Task: estimate the transition-state theory on r2SCAN+rVV10 result for the reaction [C4H10O2Si]H* + HfCl4 → [C4H10O2Si]HfCl3* + HCl at a full inhibitor layer of butyltrihydroxysilane (bound by Si(nBu)(OH)3 + H* → SiC4H11O2* + H2O; 2.8 per nm²) on a-SiO2 with an OH site density of 4.1 sites/nm² (10 Pa gas pressure, 1.45 nm² cell) (remark: not checked against measurements; one patch of a glass that a learned potential made; the slab has a lower form; with estimated vibrations).
Answer: lg(k_des/s⁻¹) for gaseous product desorption, T = 250 °C 12.7 and log10 of the reaction probability at 250 °C 0.0